- cluster of 3 niobium atoms on an octahedrally coordinated (1T) PtSe₂ monolayer, lowest total energy among the structures sampled, no cluster-surface reaction: rev-vdW-DF2 (remark: the same calculation in r2SCAN+rVV10 missed its lab check; an atom lies within the surface; includes the cost of undoing the adatoms' reaction with the surface; includes a reaction with the surface; rests on an intact structure that is metastable against reacting with the surface) cluster binding energy per atom vs. separated adatoms on the surface (positive = bound) -1.57 eV
- Mn4 cluster adsorbed on clean RuO₂(110), lowest total energy among the structures sampled, no cluster-surface reaction: DFT-PBEsol (remark: the same calculation in r2SCAN+rVV10 missed its lab check; rests on an intact structure that is metastable against reacting with the surface; the slab's magnetism may be an artefact) cluster binding energy per atom vs. separated adatoms on the surface (positive = bound) 0.15 eV, E_(N−1) + E_1 − E_N (adsorbed clusters and isolated adatom) 0.22 eV, average energy per atom needed to remove all atoms of the cluster from the surface to vacuum as free atoms 4.12 eV, E_2 + E_2 − E_N (adsorbed clusters, N the total number of atoms) 0.17 eV
- a 3-atom Fe cluster on α-cristobalite SiO2(101) with 2.4 OSiMe3 and 2.4 OH per nm², lowest form found, unreacted with the surface: rev-vdW-DF2 (remark: the same calculation in r2SCAN+rVV10 missed its lab check; may include a change of the surface itself; an atom lies within the surface; rests on an intact structure that is metastable against reacting with the surface) cluster binding energy per atom vs. separated adatoms on the surface (positive = bound) 1.52 eV, E_(N−1) + E_1 − E_N (adsorbed clusters and isolated adatom) 2.29 eV, ΔE per atom relative to bulk metal 2.94 eV, average energy per atom needed to remove all atoms of the cluster from the surface to vacuum as free atoms 2.09 eV
- a 6-atom Mg cluster on bare TiN(100), lowest form found, unreacted with the surface: DFT-PBEsol (remark: the same calculation in r2SCAN+rVV10 missed its lab check; a larger cell may hold a lower, longer shape) cluster binding energy per atom vs. separated adatoms on the surface (positive = bound) 0.64 eV, E_(N−1) + E_1 − E_N (adsorbed clusters and isolated adatom) 0.74 eV, ΔE per atom relative to bulk metal 0.36 eV, average energy per atom needed to remove all atoms of the cluster from the surface to vacuum as free atoms 1.35 eV, E_4 + E_2 − E_N (adsorbed clusters, N the total number of atoms) 0.81 eV, E_3 + E_3 − E_N (adsorbed clusters, N the total number of atoms) 1.14 eV
- a 4-atom Bi cluster on monolayer MoTe2, lowest form found, unreacted with the surface: rev-vdW-DF2 (remark: the same calculation in r2SCAN+rVV10 missed its lab check) cluster binding energy per atom vs. separated adatoms on the surface (positive = bound) 1.94 eV, E_(N−1) + E_1 − E_N (adsorbed clusters and isolated adatom) 3.11 eV, average energy per atom needed to remove all atoms of the cluster from the surface to vacuum as free atoms 2.40 eV, E_2 + E_2 − E_N (adsorbed clusters, N the total number of atoms) 2.81 eV
- 2-atom Bi cluster on the β-Si₃N₄(101̄0) surface terminated by 4.5 NH₂ and 4.5 NH per nm², lowest total energy among the structures sampled, no cluster-surface reaction: r2SCAN+rVV10 (remark: this method missed its lab check; may include a change of the surface itself) cluster binding energy per atom vs. separated adatoms on the surface (positive = bound) 1.19 eV, E_(N−1) + E_1 − E_N (adsorbed clusters and isolated adatom) 2.37 eV, average energy per atom needed to remove all atoms of the cluster from the surface to vacuum as free atoms 1.51 eV
- a 5-atom Sb cluster on Si(100)-(2×1), with one H on each dimer atom, lowest form found, unreacted with the surface: r2SCAN+rVV10 (remark: this method missed its lab check; rests on an intact structure that is metastable against reacting with the surface) cluster binding energy per atom vs. separated adatoms on the surface (positive = bound) 2.01 eV, E_(N−1) + E_1 − E_N (adsorbed clusters and isolated adatom) 1.50 eV, E_3 + E_2 − E_N (adsorbed clusters, N the total number of atoms) 2.47 eV
- 5-atom Nb cluster on bare CoSi₂(111), ending in a Si-Co-Si trilayer, lowest total energy among the structures sampled, no cluster-surface reaction: RPBE (remark: the same calculation in r2SCAN+rVV10 missed its lab check; a larger cell may hold a lower, longer shape; rests on an intact structure that is metastable against reacting with the surface) cluster binding energy per atom vs. separated adatoms on the surface (positive = bound) -0.87 eV, E_(N−1) + E_1 − E_N (adsorbed clusters and isolated adatom) -0.98 eV, ΔE per atom relative to bulk metal 0.42 eV, average energy per atom needed to remove all atoms of the cluster from the surface to vacuum as free atoms 5.97 eV, E_3 + E_2 − E_N (adsorbed clusters, N the total number of atoms) -0.06 eV
- a 5-atom In cluster on Pt(111), lowest form found, unreacted with the surface: DFT-PBEsol (remark: the same calculation in r2SCAN+rVV10 missed its lab check; a larger cell may hold a lower, longer shape) cluster binding energy per atom vs. separated adatoms on the surface (positive = bound) -0.12 eV, E_(N−1) + E_1 − E_N (adsorbed clusters and isolated adatom) -0.18 eV, average energy per atom needed to remove all atoms of the cluster from the surface to vacuum as free atoms 3.93 eV, E_3 + E_2 − E_N (adsorbed clusters, N the total number of atoms) -0.25 eV
- supported Ru_2 cluster on Mo(110) with a half-monolayer (2×1) adlayer of O in 3-fold hollows, most stable structure found, including reactions with the surface: r2SCAN+rVV10 (remark: this method missed its lab check; may include a change of the surface itself; it reacts with the surface, and a lower structure may well be missing) cluster binding energy per atom vs. separated adatoms on the surface (positive = bound) 0.25 eV
- a 2-atom Fe cluster on Co(0001), lowest form found, unreacted with the surface: RPBE (remark: the same calculation in r2SCAN+rVV10 missed its lab check) cluster binding energy per atom vs. separated adatoms on the surface (positive = bound) 0.07 eV, E_(N−1) + E_1 − E_N (adsorbed clusters and isolated adatom) 0.14 eV, ΔE per atom relative to bulk metal 0.77 eV, average energy per atom needed to remove all atoms of the cluster from the surface to vacuum as free atoms 3.50 eV
- 2-atom Mn nucleus on an Al(111) substrate, lowest total energy among the structures sampled, no cluster-surface reaction: RPBE (remark: the same calculation in r2SCAN+rVV10 missed its lab check; rests on an intact structure that is metastable against reacting with the surface; its magnetic state differs between methods) cluster binding energy per atom vs. separated adatoms on the surface (positive = bound) 0.26 eV, E_(N−1) + E_1 − E_N (adsorbed clusters and isolated adatom) 0.52 eV, average energy per atom needed to remove all atoms of the cluster from the surface to vacuum as free atoms 2.11 eV
- Pd6 cluster adsorbed on clean RuAl(110), lowest total energy among the structures sampled, no cluster-surface reaction: DFT-PBEsol (remark: the same calculation in r2SCAN+rVV10 missed its lab check) cluster binding energy per atom vs. separated adatoms on the surface (positive = bound) 0.24 eV, E_(N−1) + E_1 − E_N (adsorbed clusters and isolated adatom) 0.41 eV, ΔE per atom relative to bulk metal -0.09 eV, average energy per atom needed to remove all atoms of the cluster from the surface to vacuum as free atoms 4.53 eV, E_4 + E_2 − E_N (adsorbed clusters, N the total number of atoms) 0.72 eV, E_3 + E_3 − E_N (adsorbed clusters, N the total number of atoms) 0.67 eV
- a 3-atom Co cluster on bare monoclinic ZrO2(-111), lowest form found, unreacted with the surface: rev-vdW-DF2 (remark: the same calculation in r2SCAN+rVV10 missed its lab check; rests on an intact structure that is metastable against reacting with the surface) cluster binding energy per atom vs. separated adatoms on the surface (positive = bound) 1.30 eV, E_(N−1) + E_1 − E_N (adsorbed clusters and isolated adatom) 2.04 eV
- 4-atom indium cluster adsorbed on the hydrogen-passivated 4H-SiC(0001) surface (one H per outermost Si), lowest total energy among the structures sampled, no cluster-surface reaction: DFT-PBEsol (remark: the same calculation in r2SCAN+rVV10 missed its lab check; a larger cell may hold a lower, longer shape) cluster binding energy per atom vs. separated adatoms on the surface (positive = bound) 1.05 eV, E_(N−1) + E_1 − E_N (adsorbed clusters and isolated adatom) 2.08 eV, average energy per atom needed to remove all atoms of the cluster from the surface to vacuum as free atoms 1.54 eV, E_2 + E_2 − E_N (adsorbed clusters, N the total number of atoms) 2.24 eV
- Ni_5 on clean rutile TiO₂(110), lowest total energy among the structures sampled, no cluster-surface reaction: DFT-PBEsol (remark: the same calculation in r2SCAN+rVV10 missed its lab check; the program warned about an electronic state; depends on the slab's thickness) cluster binding energy per atom vs. separated adatoms on the surface (positive = bound) 0.71 eV, E_(N−1) + E_1 − E_N (adsorbed clusters and isolated adatom) 1.47 eV, ΔE per atom relative to bulk metal 1.57 eV, average energy per atom needed to remove all atoms of the cluster from the surface to vacuum as free atoms 3.89 eV, E_3 + E_2 − E_N (adsorbed clusters, N the total number of atoms) 2.22 eV
- a 2-atom Bi cluster on θ-TaN(0001), with a full layer of NH in the places of the next N, lowest form found, unreacted with the surface: DFT-PBEsol (remark: the same calculation in r2SCAN+rVV10 missed its lab check; the intact adatom is only metastable; an idealized termination) cluster binding energy per atom vs. separated adatoms on the surface (positive = bound) 0.90 eV, E_(N−1) + E_1 − E_N (adsorbed clusters and isolated adatom) 1.81 eV
- a 6-atom Re cluster on Cu(100), lowest form found, unreacted with the surface: r2SCAN+rVV10 (remark: this method missed its lab check) cluster binding energy per atom vs. separated adatoms on the surface (positive = bound) 2.29 eV, E_(N−1) + E_1 − E_N (adsorbed clusters and isolated adatom) 2.80 eV, ΔE per atom relative to bulk metal 2.11 eV, average energy per atom needed to remove all atoms of the cluster from the surface to vacuum as free atoms 5.85 eV, E_4 + E_2 − E_N (adsorbed clusters, N the total number of atoms) 2.43 eV, E_3 + E_3 − E_N (adsorbed clusters, N the total number of atoms) 4.52 eV
- a 4-atom Nb cluster on bare ZrN(100), lowest form found, unreacted with the surface: r2SCAN+rVV10 (remark: this method missed its lab check) cluster binding energy per atom vs. separated adatoms on the surface (positive = bound) 1.55 eV, E_(N−1) + E_1 − E_N (adsorbed clusters and isolated adatom) 2.92 eV, ΔE per atom relative to bulk metal 1.34 eV, average energy per atom needed to remove all atoms of the cluster from the surface to vacuum as free atoms 5.42 eV, E_2 + E_2 − E_N (adsorbed clusters, N the total number of atoms) 2.38 eV
- cluster of 5 antimony atoms on an octahedrally coordinated (1T) HfS₂ monolayer, lowest total energy among the structures sampled, no cluster-surface reaction: rev-vdW-DF2 (remark: the same calculation in r2SCAN+rVV10 missed its lab check) cluster binding energy per atom vs. separated adatoms on the surface (positive = bound) 1.75 eV, E_(N−1) + E_1 − E_N (adsorbed clusters and isolated adatom) 1.65 eV, average energy per atom needed to remove all atoms of the cluster from the surface to vacuum as free atoms 2.53 eV, E_3 + E_2 − E_N (adsorbed clusters, N the total number of atoms) 2.01 eV
- a 2-atom Zn cluster on bare β-Mo2N(001), lowest form found, unreacted with the surface: r2SCAN+rVV10 (remark: this method missed its lab check; the slab's magnetism may be an artefact) cluster binding energy per atom vs. separated adatoms on the surface (positive = bound) -0.19 eV, E_(N−1) + E_1 − E_N (adsorbed clusters and isolated adatom) -0.39 eV, ΔE per atom relative to bulk metal 0.08 eV, average energy per atom needed to remove all atoms of the cluster from the surface to vacuum as free atoms 1.60 eV
- a 4-atom In cluster on bare TiC(100), lowest form found, unreacted with the surface: RPBE (remark: the same calculation in r2SCAN+rVV10 missed its lab check) cluster binding energy per atom vs. separated adatoms on the surface (positive = bound) 0.22 eV, E_(N−1) + E_1 − E_N (adsorbed clusters and isolated adatom) 0.48 eV, average energy per atom needed to remove all atoms of the cluster from the surface to vacuum as free atoms 1.85 eV, E_2 + E_2 − E_N (adsorbed clusters, N the total number of atoms) 0.91 eV
- a 4-atom Bi cluster on bare TaC(100), lowest form found, unreacted with the surface: r2SCAN+rVV10 (remark: this method missed its lab check) cluster binding energy per atom vs. separated adatoms on the surface (positive = bound) -0.20 eV, E_(N−1) + E_1 − E_N (adsorbed clusters and isolated adatom) -0.10 eV, average energy per atom needed to remove all atoms of the cluster from the surface to vacuum as free atoms 2.72 eV, E_2 + E_2 − E_N (adsorbed clusters, N the total number of atoms) -0.17 eV
- W_6 cluster on α-Al₂O₃(0001) hydroxylated with 15.3 bridging OH per nm², lowest total energy among the structures sampled, no cluster-surface reaction: rev-vdW-DF2 (remark: the same calculation in r2SCAN+rVV10 missed its lab check; the intact adatom is only metastable; rests on an intact structure that is metastable against reacting with the surface) cluster binding energy per atom vs. separated adatoms on the surface (positive = bound) 4.16 eV
- Zn_n cluster (n = 5) on a clean wurtzite ZnO(101̄0) slab, lowest total energy among the structures sampled, no cluster-surface reaction: DFT-PBEsol (remark: the same calculation in r2SCAN+rVV10 missed its lab check) cluster binding energy per atom vs. separated adatoms on the surface (positive = bound) 0.15 eV, E_(N−1) + E_1 − E_N (adsorbed clusters and isolated adatom) 0.14 eV, ΔE per atom relative to bulk metal 0.53 eV, average energy per atom needed to remove all atoms of the cluster from the surface to vacuum as free atoms 1.06 eV, E_3 + E_2 − E_N (adsorbed clusters, N the total number of atoms) 0.91 eV
- supported Bi_5 cluster on W(110) with a half-monolayer (2×1) adlayer of O in 3-fold hollows, lowest total energy among the structures sampled, no cluster-surface reaction: DFT-PBEsol (remark: the same calculation in r2SCAN+rVV10 missed its lab check; the flat form isn't level) cluster binding energy per atom vs. separated adatoms on the surface (positive = bound) -0.22 eV, average energy per atom needed to remove all atoms of the cluster from the surface to vacuum as free atoms 3.12 eV, E_3 + E_2 − E_N (adsorbed clusters, N the total number of atoms) -0.99 eV
- Sb_6 on hydroxylated m-HfO₂(1̄11) (2.3 terminal and 2.3 bridging OH groups per nm²), lowest total energy among the structures sampled, no cluster-surface reaction: rev-vdW-DF2 (remark: the same calculation in r2SCAN+rVV10 missed its lab check) cluster binding energy per atom vs. separated adatoms on the surface (positive = bound) 1.61 eV, E_(N−1) + E_1 − E_N (adsorbed clusters and isolated adatom) 2.11 eV, average energy per atom needed to remove all atoms of the cluster from the surface to vacuum as free atoms 2.55 eV, E_4 + E_2 − E_N (adsorbed clusters, N the total number of atoms) 0.83 eV, E_3 + E_3 − E_N (adsorbed clusters, N the total number of atoms) 1.67 eV
- Sn_4 cluster on monolayer MoSe₂, lowest total energy among the structures sampled, no cluster-surface reaction: DFT-PBEsol (remark: the same calculation in r2SCAN+rVV10 missed its lab check; a much lower form may have been missed; the heaped form may be barely stable, or a saddle; the flat form isn't level) cluster binding energy per atom vs. separated adatoms on the surface (positive = bound) 1.53 eV, E_(N−1) + E_1 − E_N (adsorbed clusters and isolated adatom) 2.23 eV, E_2 + E_2 − E_N (adsorbed clusters, N the total number of atoms) 2.33 eV
- 4-atom Ni nucleus on an Ir(111) substrate, lowest total energy among the structures sampled, no cluster-surface reaction: RPBE (remark: the same calculation in r2SCAN+rVV10 missed its lab check) cluster binding energy per atom vs. separated adatoms on the surface (positive = bound) 0.19 eV, E_(N−1) + E_1 − E_N (adsorbed clusters and isolated adatom) 0.21 eV, ΔE per atom relative to bulk metal 0.43 eV, average energy per atom needed to remove all atoms of the cluster from the surface to vacuum as free atoms 3.70 eV, E_2 + E_2 − E_N (adsorbed clusters, N the total number of atoms) 0.49 eV
- cluster of 4 aluminum atoms on an octahedrally coordinated (1T) SnS₂ monolayer, lowest total energy among the structures sampled, no cluster-surface reaction: rev-vdW-DF2 (remark: the same calculation in r2SCAN+rVV10 missed its lab check; the intact adatom is only metastable; rests on an intact structure that is metastable against reacting with the surface; the flat form isn't level) cluster binding energy per atom vs. separated adatoms on the surface (positive = bound) 0.37 eV
- supported Cu_6 cluster on bare m-WO₃(001), lowest total energy among the structures sampled, no cluster-surface reaction: rev-vdW-DF2 (remark: the same calculation in r2SCAN+rVV10 missed its lab check) cluster binding energy per atom vs. separated adatoms on the surface (positive = bound) -0.35 eV, E_(N−1) + E_1 − E_N (adsorbed clusters and isolated adatom) 0.16 eV, ΔE per atom relative to bulk metal 0.81 eV, average energy per atom needed to remove all atoms of the cluster from the surface to vacuum as free atoms 2.79 eV, E_4 + E_2 − E_N (adsorbed clusters, N the total number of atoms) 0.38 eV, E_3 + E_3 − E_N (adsorbed clusters, N the total number of atoms) 0.21 eV
- 4-atom Mg nucleus on an Ag(111) substrate, lowest total energy among the structures sampled, no cluster-surface reaction: DFT-PBEsol (remark: the same calculation in r2SCAN+rVV10 missed its lab check) cluster binding energy per atom vs. separated adatoms on the surface (positive = bound) 0.04 eV, E_(N−1) + E_1 − E_N (adsorbed clusters and isolated adatom) 0.02 eV, ΔE per atom relative to bulk metal 0.05 eV, average energy per atom needed to remove all atoms of the cluster from the surface to vacuum as free atoms 1.67 eV, E_2 + E_2 − E_N (adsorbed clusters, N the total number of atoms) 0.30 eV